First-principles data

We ran DFT-LDA on a neutral In vacancy in In4Ga3AlSe8 (space group P-42m) (32-atom cell, from the pure elements) (remark: doubtful: it includes the strain energy of another functional's geometry) and found that its formation energy is 1.39 eV. When a neutral vacant aluminum site (Va_Al) in L12 UAl3 (32-atom cell, U-rich) is calculated with SevenNet-l3i5 (machine-learned potential), the formation energy is 1.95 eV. When a neutral O vacancy (site 1 of 3) in CaRuPb2O6 (space group P21/c) (40-atom cell, from the pure elements) is calculated with N12 (remark: doubtful: it includes the strain energy of another functional's geometry), the formation energy is 2.36 eV. When a neutral vacant titanium site (Va_Ti) in tetragonal TiRh2Al (space group No. 139) (32-atom cell, from the pure elements) is calculated with r2SCAN meta-GGA, the formation energy is 3.00 eV. We ran r2SCAN+SOC on a neutral vacant lanthanum site (Va_La) (17-fold site) in orthorhombic La5Si3O (space group No. 69) (36-atom cell, from the pure elements) (remark: doubtful: it includes the strain energy of another functional's geometry) and found that its formation energy is 1.97 eV. We ran DFT (PBEsol) on a neutral vacant palladium site (Va_Pd) in orthorhombic Y5Pd2Ag (space group No. 69) (32-atom cell, from the pure elements) and found that its formation energy is 2.55 eV. We ran SevenNet-0+D3(BJ) (machine-learned potential) on a neutral S vacancy (site 2 of 3) in In2Ga2S3Se (space group R3m) (32-atom cell, from the pure elements) and found that its formation energy is 1.98 eV. We ran r2SCAN meta-GGA on a neutral vacant iron site (Va_Fe) in tetragonal FeRhNi6 (space group No. 123) (32-atom cell, from the pure elements) and found that its formation energy is 1.89 eV. We ran DFT (PBEsol) on a neutral Al vacancy (next to 1 As and 3 P) in In2AlP2As (space group Cm) (36-atom cell, from the pure elements) and found that its formation energy is 3.36 eV. When a neutral S vacancy (site 1 of 3) in Cd4HgS3Te2 (space group Cm) (30-atom cell, from the pure elements) is calculated with mBEEF (remark: doubtful: it includes the strain energy of another functional's geometry), the formation energy is 2.83 eV. We ran DFT (PBEsol) on a neutral vacant rhodium site (Va_Rh) in tetragonal Zr3Fe2Rh (space group No. 123) (24-atom cell, from the pure elements) and found that its formation energy is 2.17 eV. When the neutral aluminum self-interstitial (Al_i) in rhombohedral Al7P5As2 (space group No. 160) (56-atom cell, from the pure elements) is calculated with HSE06 hybrid DFT (remark: doubtful: it includes the strain energy of another functional's geometry), the formation energy is 4.36 eV. When a neutral Pt-on-Ru antisite (6-fold site) in La8Ru3Pt2 (space group P-1) (26-atom cell, from the pure elements) is calculated with HSE06 hybrid DFT (remark: doubtful: it includes the strain energy of another functional's geometry), the formation energy is -1.85 eV. When a neutral vacant magnesium site (Va_Mg) in tetragonal MgRh2NiC (space group No. 123) (30-atom cell, from the pure elements) is calculated with optPBE-vdW (remark: doubtful: it includes the strain energy of another functional's geometry), the formation energy is 3.11 eV. When a neutral yttrium antisite on the magnesium site (Y_Mg) in rhombohedral Mg2YPd4Zn (space group No. 166) (32-atom cell, from the pure elements) is calculated with DFT (PBEsol), the formation energy is -0.23 eV. We ran HSE06 hybrid DFT on a neutral indium antisite on the copper site (In_Cu) (site 2 of 2) in hexagonal Cu6InGa (space group No. 187) (24-atom cell, from the pure elements) (remark: doubtful: it includes the strain energy of another functional's geometry) and found that its formation energy is 0.90 eV. We ran r2SCAN meta-GGA on a neutral Pb vacancy (site 1 of 4) in Pb7S2Se2Te3 (space group C2/m) (42-atom cell, from the pure elements) and found that its formation energy is 2.35 eV. We ran PET-OMAD-S (machine-learned potential) on a neutral Ag vacancy in La2YAg (space group C2/m) (32-atom cell, from the pure elements) and found that its formation energy is 1.08 eV. When a neutral vacant arsenic site (Va_As) (site 2 of 2) in rhombohedral Y8As4PSe3 (space group No. 166) (32-atom cell, from the pure elements) is calculated with PET-MAD-S 1.6 (machine-learned potential), the formation energy is 3.90 eV. We ran r2SCAN+D3(BJ) on a neutral silver antisite on the gold site (Ag_Au) (site 2 of 2) in tetragonal Mg2Sc2Au2AgZn (space group No. 115) (32-atom cell, from the pure elements) and found that its formation energy is 1.14 eV. We ran r2SCAN meta-GGA on a neutral zinc antisite on the scandium site (Zn_Sc) in cubic ScZrZn2 (space group No. 225) (32-atom cell, from the pure elements) and found that its formation energy is 0.85 eV. When a neutral vacant germanium site (Va_Ge) (site 1 of 4) in rhombohedral SnGe (space group No. 160) (32-atom cell, Sn-rich) is calculated with DFT (PBEsol), the formation energy is 1.53 eV. We ran BLYP on a neutral copper antisite on the molybdenum site (Cu_Mo) in tetragonal Ti3Mo2Cu (space group No. 123) (24-atom cell, from the pure elements) (remark: doubtful: it includes the strain energy of another functional's geometry) and found that its formation energy is -0.25 eV. When a neutral vacant carbon site (Va_C) (site 3 of 5) in orthorhombic Si8C7Ge (space group No. 25) (32-atom cell, from the pure elements) is calculated with DFT (PBEsol) (remark: doubtful), the formation energy is 1.86 eV. When a neutral vacant copper site (Va_Cu) (next to 4 Cu and 8 Rh) in tetragonal Rh4Cu5 (space group No. 139) (27-atom cell, Rh-rich) is calculated with MS1 (remark: doubtful: it includes the strain energy of another functional's geometry), the formation energy is 1.66 eV. We ran r2SCAN+SOC on a neutral vacant sulfur site (Va_S) (site 2 of 4) in triclinic MgPb6S7 (space group No. 2) (28-atom cell, from the pure elements) (remark: doubtful: it includes the strain energy of another functional's geometry) and found that its formation energy is 2.12 eV. When a neutral strontium antisite on the barium site (Sr_Ba) in tetragonal BaSrZn2 (space group No. 123) (32-atom cell, from the pure elements) is calculated with MACE-MPA-0 (machine-learned potential), the formation energy is -0.02 eV. When a neutral bismuth antisite on the indium site (Bi_In) in orthorhombic Bi3InS6 (space group No. 36) (40-atom cell, from the pure elements) is calculated with HSE06 hybrid DFT (remark: doubtful: it includes the strain energy of another functional's geometry), the formation energy is 1.37 eV. We ran AM05 on a neutral vacant silver site (Va_Ag) (next to 8 Ag and 6 Ti) in tetragonal Ti3Ag4 (space group No. 139) (35-atom cell, Ag-rich) (remark: doubtful: it includes the strain energy of another functional's geometry) and found that its formation energy is 1.69 eV. When a neutral vacant zinc site (Va_Zn) in triclinic Au5Ag4Zn4 (space group No. 2) (26-atom cell, from the pure elements) is calculated with HSE06 hybrid DFT (remark: doubtful: it includes the strain energy of another functional's geometry), the formation energy is 0.82 eV. When a neutral vacant platinum site (Va_Pt) in orthorhombic MgPtAl (space group No. 62) (24-atom cell, from the pure elements) is calculated with DFT-LDA (remark: doubtful: it includes the strain energy of another functional's geometry), the formation energy is 3.04 eV. When a neutral vacant indium site (Va_In) (12-fold site) in tetragonal CaPt2In7 (space group No. 139) (30-atom cell, from the pure elements) is calculated with r2SCAN meta-GGA, the formation energy is 1.21 eV.